Calculated properties

HSE06 on r2SCAN geometries predicts that an O atom (bonded to 2 In and 2 Zn; 3.24 Å from the defect) at interstitial H (charge +1; as a hydroxyl; nearest metals Zn at 2.3 Å, Ga at 2.4 Å, In at 2.5 Å, In at 2.8 Å and Zn at 3.0 Å) in a-InGaZnO₄ (cooling rate 3 K/ps) (remark: such values missed their lab check; a learned potential made the glass; includes a lasting rearrangement of the glass; the sign means little, as η is near 1) has a ¹⁷O C_Q of -2.14 MHz.